First-principles data

compound, space group, system, theory, remark, result
"H_i defect in amorphous Ga-Zn oxide, cation ratio Ga:Zn = 1:5", -, 150-atom sample no. 7, HSE06 + transition-state theory with r2SCAN prefactors, "a learned potential made the glass; the activation energy is too high, to judge by measurements", "log10 D_eff [cm²/s] (T = 200 °C, E_F = CBM, trapping at q = -1) -15.1"
Al3Ni2, P-3m1, "Ta diffusing by the vacancy mechanism, on Ni's site, paired with a vacancy of Ni, rich limits set by the pure elements or spontaneous vacancies, ignoring other compounds", r2SCAN, this method missed its lab check; may not be converged with the cell's size; an upper bound; diffusion in real samples may be far faster, "activation energy of diffusion with equilibrium vacancies, Ni-rich 3.04 eV; activation energy of diffusion with equilibrium vacancies, Al-rich 1.44 eV"